Crystal & Space group & Case & Method & Remark & Result \\
\hline
BaSn4Sb2 & R-3m & neutral Sn vacancy (10-fold site), 28-atom cell & r2SCAN meta-GGA & doubtful & density of electronic states g(E) within roughly 0.4 eV on either side of the Fermi level 0.399 states/eV per atom \\
InNiGe(110) slab & F$\bar{4}$3m, No. 216 & film thickness 8.4 Å & HSE06 hybrid DFT & doubtful: it includes the strain energy of another functional's geometry & surface energy γ 1.04 J m-2 \\
TaW$_{4}$Mo$_{4}$(100) slab & I4/mmm, No. 139 & film thickness 18.9 Å & HSE12s & - & density of electronic states g(E) within roughly 0.2 eV on either side of the Fermi level 0.518 states/eV per atom \\
Sr$_{2}$Pd$_{3}$ZnAlGa$_{3}$ & Cm, No. 8 & - & BEEF-vdW & - & density of electronic states g(E) within roughly 0.4 eV on either side of the Fermi level 0.520 states/eV per atom \\